Computed values

Within r2SCAN+rVV10, a vacuum-separated Hf0.5Zr0.5O2 (-101) slab containing 8 cation layers and constructed from the monoclinic structure (space group P21/c) (Hf/Zr on alternate atomic planes, both surfaces substituted, each with 1 × (3 O → 2 N) per 35 Å² cell) (remark: not checked against measurements; the k-mesh can miss a band edge) is found to have an energy from the valence band maximum to the vacuum level (average of both surfaces) of 6.40 eV, a χ (mean of both faces) of 2.52 eV and a computed band gap Eg (counting any surface states) of 3.87 eV.
Within one-shot HSE06 on r2SCAN+rVV10 orbitals and geometries, a vacuum-separated HfO2 (010) slab containing 7 cation layers and constructed from the monoclinic structure (space group P21/c) (without adsorbed species) (remark: not checked against measurements; the k-mesh can miss a band edge) is found to have an energy from the valence band maximum to the vacuum level (average of both surfaces) of 9.09 eV, a χ (mean of both faces) of 3.50 eV and a computed band gap Eg (counting any surface states) of 5.59 eV.